Computed values

Compound & Method & Result \\
\hline
tetragonal germanium dioxide (110)/brownmillerite barium indate (100) & r2SCAN+rVV10 with HSE06 band edges & valence band discontinuity ΔE$_v$ (positive if higher in GeO$_2$) -3.00 eV; conduction band discontinuity ΔE$_c$ (positive if higher in GeO$_2$) -1.43 eV \\
orthorhombic lanthanum chromite (001)/orthorhombic perovskite sodium magnesium fluoride (001) & r2SCAN+rVV10 with HSE06 band edges & valence band discontinuity ΔE$_v$ (positive if higher in LaCrO$_3$) 4.14 eV; conduction band discontinuity ΔE$_c$ (positive if higher in LaCrO$_3$) -1.06 eV \\